Calculated properties

aqueous conversion of [TeO(C6H5O7)(OH)3]²⁻ (octahedral, singlet, ligand bound by 1 alcohol O and 1 carboxyl O, protonated at carboxyl O) to [TeO(C6H4O7)(OH)2]²⁻ (octahedral, singlet, ligand bound by 1 alcohol O and 2 carboxyl O), balanced by liquid water; ligand, in any protonation state: citrate | r²SCAN-D4/SMD//B3LYP-D4 with no outer waters (remark: not checked against measurements) | standard Gibbs energy change (ΔG°, 25 °C): 10.3 kJ mol⁻¹
aqueous conversion of [Ca(C6H5O7)(OH)(H2O)3]²⁻ (distorted capped trigonal prismatic, singlet, ligand bound by 1 alcohol OH and 2 carboxyl O, protonated at coordinated alcohol O) to [Ca(C6H4O7)(H2O)5]²⁻ (capped trigonal prismatic, singlet, ligand bound by 1 alcohol O and 1 carboxyl O), balanced by liquid water; ligand, in any protonation state: citrate | ωB97M-V/SMD//B3LYP-D4 with no outer waters (remark: not checked against measurements) | standard Gibbs energy change (ΔG°, 25 °C): 26.2 kJ mol⁻¹
aqueous conversion of [Cu(C5H7O2)2(H2O)2] (octahedral, doublet, ligand bound by 4 carbonyl O) to [Cu(C5H7O2)2] (square planar, doublet, ligand bound by 4 carbonyl O), balanced by liquid water; ligand, in any protonation state: acetylacetonate | PBE0-D3(BJ)/SMD//B3LYP-D4 with no outer waters (remark: not checked against measurements) | standard Gibbs energy change (ΔG°, 25 °C): -12.4 kJ mol⁻¹
aqueous conversion of [Ce(C6H6O7)(H2O)5]²⁺ (square antiprismatic, singlet, ligand bound by 1 alcohol O and 2 carboxyl O, protonated at carboxyl O ×2) to [Ce(C6H6O7)(H2O)6]²⁺ (tricapped trigonal prismatic, singlet, ligand bound by 1 alcohol O and 2 carboxyl O, protonated at carboxyl O ×2), balanced by liquid water; ligand, in any protonation state: citrate | PBE0-D3(BJ)/SMD//B3LYP-D4 with no outer waters (remark: not checked against measurements) | standard Gibbs energy change (ΔG°, 25 °C): 23.4 kJ mol⁻¹
aqueous conversion of [Co(C3H4N2)3(H2O)3]²⁺ (octahedral, quartet, ligand bound by 3 ring N, protonated at ring N ×3) to [Co(C3H4N2)3(H2O)2]²⁺ (trigonal bipyramidal, quartet, ligand bound by 3 ring N, protonated at ring N ×3), balanced by liquid water; ligand, in any protonation state: imidazole | LC-ωPBE-D3(BJ)/SMD//B3LYP-D4 with no outer waters (remark: not checked against measurements) | standard Gibbs energy change (ΔG°, 25 °C): -4.5 kJ mol⁻¹
aqueous conversion of [Bi(C2O4)(OH)(H2O)3] (pentagonal pyramidal, singlet, ligand bound by 2 carboxyl O) to [Bi(C2O4)(OH)(H2O)2] (square pyramidal, singlet, ligand bound by 2 carboxyl O), balanced by liquid water; ligand, in any protonation state: oxalate | ωB97M-V/SMD//B3LYP-D4 with 12 explicit outer waters and a learned potential's vibrations (remark: not checked against measurements; unsure by about 10 kJ/mol) | standard Gibbs energy change (ΔG°, 25 °C): 11.0 kJ mol⁻¹
aqueous conversion of [Ge(C2O4)2(OH)(H2O)]⁻ (octahedral, singlet, ligand bound by 4 carboxyl O) to [Ge(C2O4)2(OH)]⁻ (trigonal bipyramidal, singlet, ligand bound by 4 carboxyl O), balanced by liquid water; ligand, in any protonation state: oxalate | LC-ωPBE-D3(BJ)/SMD//B3LYP-D4 with no outer waters (remark: not checked against measurements) | standard Gibbs energy change (ΔG°, 25 °C): 6.7 kJ mol⁻¹
the aqueous conversion of [Fe(C2H3O2)(OH)(H2O)4] (octahedral, quintet, ligand bound by 1 carboxyl O) to [Fe(C2H3O2)(OH)(H2O)3] (trigonal bipyramidal, quintet, ligand bound by 1 carboxyl O), balanced by liquid water; ligand, in any protonation state: acetate | r²SCAN-D4/SMD//B3LYP-D4 with no outer waters (remark: not checked against measurements) | standard Gibbs energy change (ΔG°, 25 °C): -3.8 kJ mol⁻¹